{"formula": "Ga4Ni4YLaMg2", "sg": "C2/m", "xc": "DFT-r2SCAN", "density ρ [g/cc]": 6.309, "avg. NN distance rNN [Å]": 2.571, "unit-cell edge length a [Å]": 15.54, "unit cell dimension b [Å]": 4.175, "c-axis length [Å]": 7.231, "conventional-cell β [degrees]": 117.6}
{"formula": "Zn2AgRu", "sg": "Fm-3m", "xc": "DFT-r2SCAN", "density ρ [g/cc]": 9.989, "avg. NN distance rNN [Å]": 2.637, "unit-cell edge length a [Å]": 6.090, "avg. NN distance at the Ag site (8 neighbors) [Å]": 2.637}
{"formula": "Sc2Y2Si2N", "sg": "I4/mmm", "xc": "DFT-r2SCAN", "density ρ [g/cc]": 4.059, "avg. NN distance rNN [Å]": 2.477, "unit-cell edge length a [Å]": 4.283, "c-axis length [Å]": 15.07, "avg. NN distance at the Si site (9 neighbors) [Å]": 3.003}
{"formula": "Rh3K3Te5Se", "sg": "Cm", "xc": "DFT-HSE06", "density ρ [g/cc]": 5.840, "avg. NN distance rNN [Å]": 2.817, "unit-cell edge length a [Å]": 7.000, "unit cell dimension b [Å]": 12.13, "c-axis length [Å]": 8.007, "conventional-cell β [degrees]": 107.0}
{"formula": "RbKSn2Sb2", "sg": "P4mm", "xc": "DFT-r2SCAN", "density ρ [g/cc]": 4.297, "avg. NN distance rNN [Å]": 3.286, "unit-cell edge length a [Å]": 5.544, "c-axis length [Å]": 7.615, "avg. NN distance at the Sn site (4 neighbors) [Å]": 3.074}
{"formula": "BiIr2SbP2", "sg": "P21", "xc": "DFT-r2SCAN", "density ρ [g/cc]": 11.16, "avg. NN distance rNN [Å]": 2.429, "unit-cell edge length a [Å]": 6.325, "unit cell dimension b [Å]": 6.253, "c-axis length [Å]": 6.329, "conventional-cell β [degrees]": 112.5}
{"formula": "AgTl2AsTe2", "sg": "I-4m2", "xc": "DFT-r2SCAN", "density ρ [g/cc]": 6.944, "avg. NN distance rNN [Å]": 2.752, "unit-cell edge length a [Å]": 4.563, "c-axis length [Å]": 19.45, "avg. NN distance at the Tl site (4 neighbors) [Å]": 2.816}
{"formula": "Pt4ZnNb3", "sg": "I4/mmm", "xc": "DFT-r2SCAN", "density ρ [g/cc]": 14.73, "avg. NN distance rNN [Å]": 2.795, "unit-cell edge length a [Å]": 5.589, "c-axis length [Å]": 8.114, "average bond length from Nb to its 12 closest atoms [Å]": 2.819, "average bond length from Zn to its 12 closest atoms [Å]": 2.819}
{"formula": "TaMg4PN6", "sg": "Cm", "xc": "DFT-r2SCAN", "density ρ [g/cc]": 4.514, "avg. NN distance rNN [Å]": 1.852, "unit-cell edge length a [Å]": 5.760, "unit cell dimension b [Å]": 9.858, "c-axis length [Å]": 5.095, "conventional-cell β [degrees]": 90.53}
{"formula": "Sn3Pd6SrBa2", "sg": "C2/m", "xc": "DFT-PBEsol", "density ρ [g/cc]": 7.653, "avg. NN distance rNN [Å]": 2.805, "unit-cell edge length a [Å]": 7.953, "unit cell dimension b [Å]": 13.80, "c-axis length [Å]": 5.983, "conventional-cell β [degrees]": 116.2}
{"formula": "TaAs", "sg": "Immm", "xc": "DFT-r2SCAN", "density ρ [g/cc]": 12.09, "avg. NN distance rNN [Å]": 2.627, "unit-cell edge length a [Å]": 3.312, "unit cell dimension b [Å]": 5.689, "c-axis length [Å]": 7.457, "avg. NN distance at the As site (8 neighbors) [Å]": 2.700}
{"formula": "Al3GaSbAs3", "sg": "P3m1", "xc": "DFT-r2SCAN", "density ρ [g/cc]": 4.223, "avg. NN distance rNN [Å]": 2.486, "unit-cell edge length a [Å]": 4.089, "c-axis length [Å]": 13.50, "avg. NN distance at the Sb site (4 neighbors) [Å]": 2.603}
{"formula": "CdK2GeTe4", "sg": "I-4", "xc": "DFT-r2SCAN", "density ρ [g/cc]": 4.204, "avg. NN distance rNN [Å]": 2.881, "unit-cell edge length a [Å]": 8.175, "c-axis length [Å]": 9.145, "avg. NN distance at the Te site (2 neighbors) [Å]": 2.712}
{"formula": "Ti3As4", "sg": "Pnma", "xc": "DFT-r2SCAN", "density ρ [g/cc]": 5.704, "avg. NN distance rNN [Å]": 2.541, "unit-cell edge length a [Å]": 11.71, "unit cell dimension b [Å]": 3.654, "c-axis length [Å]": 12.06, "first-shell ⟨d⟩ at the As site [Å]": 2.580}
{"formula": "La2SSeH2", "sg": "P-3m1", "xc": "DFT-r2SCAN", "density ρ [g/cc]": 5.702, "avg. NN distance rNN [Å]": 2.598, "unit-cell edge length a [Å]": 4.090, "c-axis length [Å]": 7.858, "avg. NN distance at the La site (3 neighbors) [Å]": 2.361}
{"formula": "RbClF2", "sg": "R-3m", "xc": "DFT-r2SCAN", "density ρ [g/cc]": 2.551, "avg. NN distance rNN [Å]": 2.110, "unit-cell edge length a [Å]": 4.649, "avg. NN distance at the Rb site (6 neighbors) [Å]": 2.829}
{"formula": "Tl4SiGe3P4", "sg": "Cm", "xc": "DFT-r2SCAN", "density ρ [g/cc]": 6.402, "avg. NN distance rNN [Å]": 2.487, "unit-cell edge length a [Å]": 20.78, "unit cell dimension b [Å]": 4.151, "c-axis length [Å]": 7.189, "conventional-cell β [degrees]": 96.62}
{"formula": "SnZn2SeS3", "sg": "Cm", "xc": "DFT-HSE06", "density ρ [g/cc]": 4.231, "avg. NN distance rNN [Å]": 2.381, "unit-cell edge length a [Å]": 7.800, "unit cell dimension b [Å]": 7.894, "c-axis length [Å]": 6.624, "conventional-cell β [degrees]": 125.2}
{"formula": "ZnPt2Y3", "sg": "P4/mmm", "xc": "DFT-r2SCAN", "density ρ [g/cc]": 9.278, "avg. NN distance rNN [Å]": 3.016, "unit-cell edge length a [Å]": 3.534, "c-axis length [Å]": 10.35, "avg. NN distance at the Pt site (8 neighbors) [Å]": 3.016}
{"formula": "GaTlSSe", "sg": "P63mc", "xc": "r2SCAN+D3(BJ)", "density ρ [g/cc]": 6.214, "avg. NN distance rNN [Å]": 2.516, "unit-cell edge length a [Å]": 3.818, "avg. NN distance at the Tl site (4 neighbors) [Å]": 2.650}
{"formula": "CoCuP", "sg": "P4/nmm", "xc": "DFT-r2SCAN", "density ρ [g/cc]": 7.197, "avg. NN distance rNN [Å]": 2.234, "unit-cell edge length a [Å]": 3.604, "c-axis length [Å]": 5.453, "first-shell ⟨d⟩ at the Cu site [Å]": 2.254}
{"formula": "GaIn3YN5", "sg": "R3m", "xc": "DFT-r2SCAN", "density ρ [g/cc]": 6.234, "avg. NN distance rNN [Å]": 2.109, "unit-cell edge length a [Å]": 3.504, "c-axis length [Å]": 43.07, "avg. NN distance at the Y site (4 neighbors) [Å]": 2.214}
{"formula": "Na6OS2", "sg": "P-3m1", "xc": "DFT-r2SCAN", "density ρ [g/cc]": 2.195, "avg. NN distance rNN [Å]": 2.379, "unit-cell edge length a [Å]": 6.480, "c-axis length [Å]": 4.537, "avg. NN distance at the S site (12 neighbors) [Å]": 3.059}
{"formula": "Zr3GaC", "sg": "Pm-3m", "xc": "DFT-r2SCAN", "density ρ [g/cc]": 6.484, "avg. NN distance rNN [Å]": 2.435, "unit-cell edge length a [Å]": 4.498, "avg. NN distance at the Ga site (12 neighbors) [Å]": 3.181}